Calculated properties

Q: What does GGA-PBEsol give for PtAg3 (I4/mmm)?
A: The D(E) averaged from about 0.2 eV below to about 0.2 eV above EF is 0.286 states/eV per atom, the ⟨vF⟩ is 9.409 10⁵ m/s, the Voigt–Reuss–Hill shear modulus is 43.85 GPa, the aggregate Young's modulus Y (VRH) is 120.1 GPa, the elastic stiffness coefficient c11 is 190.8 GPa and the elastic stiffness coefficient c12 is 126.4 GPa.

Q: What does SCAN0 give for Mg4CdZnS6 (P2/m)?
A: The calculated minimum direct energy gap is 3.788 eV.

Q: What does PET-OMat-S (machine-learned potential) give for BaHfN2 (P4/nmm)?
A: The formation energy per atom is -1.40 eV atom⁻¹.

Q: What does r2SCAN meta-GGA give for LaSc3As4 (Cmmm)?
A: The formation energy per atom is -1.60 eV atom⁻¹.